Simulation summary

Ge2PdYZn (space group I-4m2) was studied in DFT (r2SCAN), where its mean net atomic charge of Y from Bader analysis equals 1.70 e, its mean net atomic charge of Pd from Bader analysis equals -0.71 e, its mean net atomic charge of Zn from Bader analysis equals 0.27 e and its mean net atomic charge of Ge from Bader analysis equals -0.63 e.

Within DFT (r2SCAN), K2Ru(NO)(NO2)2Cl3 (space group P21/m) is found to have a mean net atomic charge of K from Bader analysis of 0.89 e, a mean net atomic charge of Ru from Bader analysis of 1.45 e, a mean net atomic charge of N from Bader analysis of 0.39 e, a mean net atomic charge of Cl from Bader analysis of -0.61 e and a mean net atomic charge of O from Bader analysis of -0.52 e.

Within DFT (r2SCAN), Ag2Mg3Y (space group C2/m) is found to have a mean net atomic charge of Y from Bader analysis of 1.57 e, a mean net atomic charge of Mg from Bader analysis of 1.24 e and a mean net atomic charge of Ag from Bader analysis of -2.65 e.

AuCNb2 (space group R3m) was studied in DFT (r2SCAN), where its mean net atomic charge of Nb from Bader analysis equals 1.44 e, its mean net atomic charge of Au from Bader analysis equals -0.98 e and its mean net atomic charge of C from Bader analysis equals -1.89 e.

AsCd4Cu7 (space group Pnnm) was studied in DFT (r2SCAN), where its mean net atomic charge of Cu from Bader analysis equals -0.09 e, its mean net atomic charge of Cd from Bader analysis equals 0.30 e and its mean net atomic charge of As from Bader analysis equals -0.61 e.

Within DFT (r2SCAN), AsPd8 (space group I4/mmm) is found to have a mean net atomic charge of Pd from Bader analysis of -0.03 e and a mean net atomic charge of As from Bader analysis of 0.22 e.

Ba3Sb2O7 (space group I4/mmm) was studied in DFT (r2SCAN), where its mean net atomic charge of Ba from Bader analysis equals 1.58 e, its mean net atomic charge of Sb from Bader analysis equals 2.40 e and its mean net atomic charge of O from Bader analysis equals -1.36 e.

Within DFT (r2SCAN), NiRhSn (space group P4/nmm) is found to have a mean net atomic charge of Ni from Bader analysis of -0.12 e, a mean net atomic charge of Rh from Bader analysis of -0.49 e and a mean net atomic charge of Sn from Bader analysis of 0.61 e.

Within DFT (r2SCAN), La2Pt3Y2 (space group I213) is found to have a mean net atomic charge of La from Bader analysis of 1.39 e, a mean net atomic charge of Y from Bader analysis of 1.70 e and a mean net atomic charge of Pt from Bader analysis of -2.06 e.

AuBa6Rh (space group C2/m) was studied in r²SCAN+rVV10, where its mean net atomic charge of Ba from Bader analysis equals 0.60 e, its mean net atomic charge of Rh from Bader analysis equals -1.97 e and its mean net atomic charge of Au from Bader analysis equals -1.64 e.

Within DFT (r2SCAN), CmHO (space group F-43m) is found to have a Bader partial charge averaged over Cm sites of 2.00 e, a mean net atomic charge of O from Bader analysis of -1.35 e and a mean net atomic charge of H from Bader analysis of -0.65 e.

Au2Hf3Zn4 (space group C2/m) was studied in DFT (r2SCAN), where its mean net atomic charge of Hf from Bader analysis equals 1.45 e, its mean net atomic charge of Au from Bader analysis equals -1.58 e and its mean net atomic charge of Zn from Bader analysis equals -0.30 e.

1T-titanium diselenide (space group P-3m1) was studied in r²SCAN+rVV10, where its mean net atomic charge of Ti from Bader analysis equals 1.71 e and its mean net atomic charge of Se from Bader analysis equals -0.85 e.

Within DFT (r2SCAN), uranyl molybdate (space group P21/c) is found to have a mean net atomic charge of U from Bader analysis of 3.13 e, a mean net atomic charge of Mo from Bader analysis of 2.77 e and a mean net atomic charge of O from Bader analysis of -0.98 e.

ScRuIr2B (space group P4/mmm) was studied in DFT (r2SCAN), where its mean net atomic charge of Sc from Bader analysis equals 1.70 e, its mean net atomic charge of Ru from Bader analysis equals -0.21 e, its mean net atomic charge of Ir from Bader analysis equals -0.73 e and its mean net atomic charge of B from Bader analysis equals -0.03 e.

OScY2Zr (space group P4/mmm) was studied in DFT (r2SCAN), where its mean net atomic charge of Y from Bader analysis equals 1.08 e, its mean net atomic charge of Sc from Bader analysis equals 0.95 e, its mean net atomic charge of Zr from Bader analysis equals -1.56 e and its mean net atomic charge of O from Bader analysis equals -1.56 e.

Within DFT (r2SCAN), Ta4Zn3 (space group P6/mmm) is found to have a mean net atomic charge of Ta from Bader analysis of 0.41 e and a mean net atomic charge of Zn from Bader analysis of -0.54 e.

Within r²SCAN+rVV10, Tl3U2NpSe6 (space group C2/m) is found to have a mean net atomic charge of Tl from Bader analysis of 0.55 e, a mean net atomic charge of U from Bader analysis of 1.81 e, a mean net atomic charge of Np from Bader analysis of 1.74 e and a mean net atomic charge of Se from Bader analysis of -1.17 e.

Within DFT (r2SCAN), Au2La8Zn (space group C2/m) is found to have a mean net atomic charge of La from Bader analysis of 0.74 e, a mean net atomic charge of Au from Bader analysis of -2.11 e and a mean net atomic charge of Zn from Bader analysis of -1.66 e.

Within DFT (r2SCAN), B2Fe5MnNb2 (space group P4/mbm) is found to have a mean net atomic charge of Nb from Bader analysis of 1.20 e, a mean net atomic charge of Mn from Bader analysis of 0.23 e, a mean net atomic charge of Fe from Bader analysis of -0.20 e and a mean net atomic charge of B from Bader analysis of -0.83 e.

GaSb4Sr4 (space group P42/nmc) was studied in r²SCAN+rVV10, where its mean net atomic charge of Sr from Bader analysis equals 1.41 e, its mean net atomic charge of Ga from Bader analysis equals 0.07 e and its mean net atomic charge of Sb from Bader analysis equals -1.43 e.

Within r²SCAN+U, F6Fe4O (space group C2/c) is found to have a mean net atomic charge of Fe from Bader analysis of 1.56 e, a mean net atomic charge of O from Bader analysis of -1.36 e and a mean net atomic charge of F from Bader analysis of -0.82 e.

Within DFT (r2SCAN), La2MgAu4Sn3 (space group P-4m2) is found to have a mean net atomic charge of La from Bader analysis of 1.59 e, a mean net atomic charge of Mg from Bader analysis of 1.54 e, a mean net atomic charge of Au from Bader analysis of -1.31 e and a mean net atomic charge of Sn from Bader analysis of 0.17 e.

Ir4La2Si3Zn (space group P-4m2) was studied in DFT (r2SCAN), where its mean net atomic charge of La from Bader analysis equals 1.63 e, its mean net atomic charge of Ir from Bader analysis equals -1.50 e, its mean net atomic charge of Zn from Bader analysis equals 0.36 e and its mean net atomic charge of Si from Bader analysis equals 0.79 e.

Within DFT (r2SCAN), Fe5Se4 (space group I4/m) is found to have a mean net atomic charge of Fe from Bader analysis of 0.62 e and a mean net atomic charge of Se from Bader analysis of -0.78 e.

InLi2NpO6 (space group R3) was studied in DFT (r2SCAN), where its mean net atomic charge of Li from Bader analysis equals 0.91 e, its mean net atomic charge of In from Bader analysis equals 2.03 e, its mean net atomic charge of Np from Bader analysis equals 2.95 e and its mean net atomic charge of O from Bader analysis equals -1.13 e.

Within DFT (r2SCAN), Er4O7S3Si2 (space group I41/amd) is found to have a mean net atomic charge of Er from Bader analysis of 2.16 e, a mean net atomic charge of Si from Bader analysis of 3.32 e, a mean net atomic charge of O from Bader analysis of -1.61 e and a mean net atomic charge of S from Bader analysis of -1.33 e.

Within r²SCAN+rVV10, In2Se6Ta2Ti (space group C2/m) is found to have a mean net atomic charge of In from Bader analysis of 0.51 e, a mean net atomic charge of Ti from Bader analysis of 1.62 e, a mean net atomic charge of Ta from Bader analysis of 1.57 e and a mean net atomic charge of Se from Bader analysis of -0.96 e.

Within DFT (r2SCAN), GaSc2Zr (space group P4/mmm) is found to have a mean net atomic charge of Sc from Bader analysis of 1.23 e, a mean net atomic charge of Zr from Bader analysis of -0.88 e and a mean net atomic charge of Ga from Bader analysis of -1.58 e.

Within r²SCAN+rVV10, Na2Se4TbY (space group P2/m) is found to have a mean net atomic charge of Na from Bader analysis of 0.86 e, a mean net atomic charge of Tb from Bader analysis of 1.88 e, a mean net atomic charge of Y from Bader analysis of 1.97 e and a mean net atomic charge of Se from Bader analysis of -1.39 e.

Within DFT (r2SCAN), PdZn2 (space group Cmcm) is found to have a mean net atomic charge of Pd from Bader analysis of -0.61 e and a mean net atomic charge of Zn from Bader analysis of 0.30 e.

Within r²SCAN+rVV10, C6F15P (space group R-3) is found to have a mean net atomic charge of C from Bader analysis of 1.41 e, a mean net atomic charge of P from Bader analysis of 1.38 e and a mean net atomic charge of F from Bader analysis of -0.66 e.